DFT results

At the r²SCAN+rVV10 level, the etch step (*O)2Si(OH)2 + HF(g) + NH3(g) → (*O)2SiF(OH) + H2O(g) + NH3(g) (HF replacing OH, with NH3 as the proton's relay) on a-SiO2 surface, OH coverage 4.1 nm⁻² (Si site with initial Si–O bond lengths of 1.60, 1.63, 1.64 and 1.64 Å, cell area 1.45 nm²) (remark: not checked against measurements; a proton is already shared or passed in the adsorbed state; one patch of a glass that a learned potential made; one site of one small amorphous model; the surface is metastable, as it has a lower form) shows a co-adsorption energy of both molecules before reaction (negative if bound) of -1.83 eV.